hybrid DFT (HSE06) gives an orthorhombic intermetallic V5Ir(100) slab in Cmmm (4.3-Å-thick slab) a workfunction of 4.65 eV.

DFT (r2SCAN) gives a trigonal Al2In2N3P(11-20) slab in P3m1 (6.8-Å-thick slab) a calculated bandgap of 1.06 eV.

DFT (r2SCAN) gives a lead-for-sulfur substitution (site 1 of 3) in triclinic Cu2C3S3 in P-1 (1 in every 12 substituted) a density of states N(E) averaged over approximately EF ± 0.4 eV of 0.164 states/eV per atom.

PBEsol+U predicts that the (11-20) surface of UBi2O6 in P-3m1 (7.7 Å film) has an EA of 3.21 eV.